Computed values

| Formula | Symmetry | Case | Functional | Result |
|---|---|---|---|---|
| WMoS2Te2 | P-6m2 | +4.5% biaxial strain in the (0001) plane | PBE+D3(BJ) | E_strain 49.14 meV per atom; direction-averaged in-plane stress σ_ip (positive for tension) 8.135 GPa |
| B2AlP2As | P3m1, trigonal | -1.2% [0001] uniaxial strain | PBE+D3 | E_strain 1.964 meV per atom; σ_uniaxial (tensile > 0) -3.495 GPa |
| Na2CuF4 | P21/c, monoclinic | +3% [010] uniaxial strain | SevenNet-l3i5 (machine-learned potential) | E_strain 1.485 meV per atom; σ_uniaxial (tensile > 0) 1.257 GPa |
| BaSrTi2O6 | Fm-3m | -1.2% biaxial strain in the (110) plane | rigid-ion Morse (force field) | E_strain 4.026 meV per atom; direction-averaged in-plane stress σ_ip (positive for tension) -4.392 GPa |
| cubic caesium lead fluoride | Pm-3m, cubic | (001) biaxial strain, ε = -1.5% | PBE+D3 | E_strain 3.343 meV per atom; direction-averaged in-plane stress σ_ip (positive for tension) -1.591 GPa |
| ordered Ge0.25Si0.75O2 | C2, monoclinic | (100) biaxial strain, ε = +1% | LDA | E_strain 0.199 meV per atom; direction-averaged in-plane stress σ_ip (positive for tension) 0.403 GPa |
| PbSnSTe | R3m | -1.5% biaxial strain in the (0001) plane, other dimensions held | LDA | E_strain 5.112 meV per atom; direction-averaged in-plane stress σ_ip (positive for tension) -2.055 GPa |
| magnesium monosulfide | P63mc, hexagonal | (0001) biaxial strain, ε = -1% | LDA | E_strain 1.358 meV per atom; direction-averaged in-plane stress σ_ip (positive for tension) -0.975 GPa |
| CdBiO2Cl | P21/m, monoclinic | under uniaxial strain of +1% in the [001] direction, other dimensions fixed | MACE-MPA-0+D3(BJ) (machine-learned potential) | E_strain 0.615 meV per atom; σ_uniaxial (tensile > 0) 1.017 GPa |
| ordered Ge0.5Sn0.5TaC | P3m1, trigonal | (0001) biaxial strain, ε = +0.5% | MACE-MPA-0 (machine-learned potential) | E_strain 0.449 meV per atom; direction-averaged in-plane stress σ_ip (positive for tension) 0.862 GPa |
| 3C-carborundum | - | (111) biaxial strain, ε = -1% | rSCAN | E_strain 4.528 meV per atom; direction-averaged in-plane stress σ_ip (positive for tension) -6.481 GPa |
| PbBaZr2O6 | P4/mmm, tetragonal | -1% [100] uniaxial strain | PBE | E_strain 1.172 meV per atom; σ_uniaxial (tensile > 0) -2.574 GPa |